Simulation summary

TaWO4 in Cmmm, (010) surface, 10.6 Å film by PBE → mean NN distance 1.985 angstrom, slab thickness between the outermost nuclei 10.05 angstrom, smallest interatomic separation 1.887 angstrom